Q: What does r2SCAN give for CdTe (space group F-43m) doped with 4.5×10²⁰ cm⁻³ Cu occupying 3.12% of the Cd sublattice (neutral dopants in a periodic supercell, lattice constants fixed at the undoped r2SCAN+rVV10 values, without SOC) (remark: the same calculation in HSE06 missed its lab check)?
A: The theoretical ΔE$_g$ (undoped host, same hole density, jellium background) is 0.014 eV, the optical gap widening in a charged cell of the undoped host with as many holes and a uniform negative background is 0.261 eV, the optical effective mass of the undoped host with the same number of holes in a jellium background is 0.617 m₀ and the bare plasma energy of the undoped host with the same number of holes in jellium is 1.00 eV.